We ran v2-sregTM on orthorhombic ordered Sr0.25Ca0.75S in Cmmm and found that its hole effective mass (harmonic mean over directions) is 0.533 m0. When W5Mo4 in I4/mmm (at 10 GPa) is calculated with HSE06, the average volume per atom is 15 Å3/atom. When orthorhombic SnGe5 in Imm2 ((010) biaxial strain, ε = +1.5%) is calculated with PBEsol, the lowest Γ-point phonon frequency excluding acoustic modes (imaginary reported as negative) is 60.30 cm⁻¹. We ran HSE03 on hexagonal ordered RbCd0.5Hg0.5Sb in P-6m2 and found that its calculated bandgap is 0.0 eV. We ran r2SCAN+D3(BJ) on orthorhombic ordered Hf3Te1.5Se0.5 in Amm2 and found that its average volume per atom is 24 Å3/atom. We ran r2SCAN+SOC on tetragonal Ag3Pd in I4/mmm and found that its near-Fermi-level density of states (DOS, window half-width ≈ 0.2 eV) is 0.264 states/eV per atom and its energy relative to the Pm-3m phase is 1.63 meV per atom. When Li3YSc2S3Te3 in P31m (+0.8% biaxial strain in the (10-10) plane) is calculated with HSE06, the average volume per atom is 25 Å3/atom. When tetragonal ordered Mg0.2Zn0.8Se in I-4 is calculated with LDA, the average volume per atom is 22 Å3/atom. We ran r2SCAN on RbLiZn3O4 in Cm (remark: without LO-TO splitting) and found that its highest-frequency Γ mode without LO–TO splitting is 623 cm⁻¹. We ran optB88-vdW on cubic SnZnCo2 in Fm-3m (remark: doubtful: it includes the strain energy of another functional's geometry) and found that its formation energy from the elements is 0.0 eV per atom. When Zr3Ti3Ge2As in P-62m (-1% biaxial strain in the (0001) plane) is calculated with r2SCAN+D3(BJ), the near-Fermi-level density of states (DOS, window half-width ≈ 0.2 eV) is 0.340 states/eV per atom, the energy difference ΔE with respect to the unstrained lattice is 2.433 meV per atom and the half-trace of the in-plane stress tensor (compression negative) is -2.232 GPa. We ran PBEsol on orthorhombic NiPdGeSi in Pmn2_1 (remark: without LO-TO splitting) and found that its highest-frequency Γ mode without LO–TO splitting is 420 cm⁻¹. We ran LDA (VWN) on Al2AsSb in P-4m2 and found that its hole effective mass (harmonic mean over directions) is 0.177 m0. We ran r2SCAN+rVV10 on monoclinic GaGeTe in C2/m (uniaxial [100] strain of +0.75%) and found that its largest Ge–ligand distance in the first coordination shell is 2.480 Å and its average strain perpendicular to the loading direction is -0.159 %. When orthorhombic Al5NbTi2 in Pmmm is calculated with r2SCAN, the Debye temperature from elastic constants is 599.3 K. We ran HSE06 on rhombohedral AlAg2NaCl6 in R3 (remark: without LO-TO splitting) and found that its highest-frequency Γ mode without LO–TO splitting is 331 cm⁻¹.